Computed values

## otherwise uncovered (110) GaAs at a lateral lattice strain of +3.0%, reaction CH3* + H* → CH4(g) (recombinative desorption) at two bonded surface atoms (Ga-CH3 and As-H), slab model with a 1.44 nm² lateral cell
ωB97M-V//r2SCAN+rVV10 results
remark: r2SCAN+rVV10 missed its lab check on barriers; a higher saddle may lie on the way
activation barrier: 1.86 eV
reverse barrier (from the adsorbed products): 2.10 eV

## reaction MoH2Cp2(g) + 4 Si2Cl6(g) → MoSi2(s) + 6 SiCl4(g) + 14/3 C2H2(g) + 2/3 CH4(g)
r2SCAN+rVV10//rev-vdW-DF2 results
remark: this method missed its lab check, putting depositions too far uphill
electronic reaction energy: 7.63 eV
reaction free energy with each gas at 1 bar (200 °C): 2.77 eV
reaction free energy with each gas at 1 bar (300 °C): 1.85 eV
reaction free energy with each gas at 1 bar (400 °C): 0.93 eV